[r2SCAN on HSE06 geometries] bixbyite In2O3 in Ia-3, Ru on In's site, charge +2, spin 3/2, on the In site with 6 O at a mean 2.18 Å, about S6 symmetry, nucleus: In with 6 O at 2.11 to 2.24 Å, 3.85 Å from the atom with the most spin, mean of 6 alike (remark: the isotropic part lacks core polarization): ¹¹⁵In isotropic hyperfine constant = 4.03 MHz, axial component of the ¹¹⁵In hyperfine tensor, (A∥ − a_iso)/2 = 0.72 MHz
[DD-PBE0 on HSE06 geometries] InGaZnO4 in P2/m, Tc on Ga's site, Ga and Zn ordered in rows, charge +2, spin 1, about Cs symmetry, nucleus: In with 6 O at 2.13 to 2.26 Å, 3.67 Å from the atom with the most spin, mean of 2 alike (remark: the isotropic part lacks core polarization): ¹¹⁵In isotropic hyperfine constant = 14.4 MHz, axial component of the ¹¹⁵In hyperfine tensor, (A∥ − a_iso)/2 = 1.87 MHz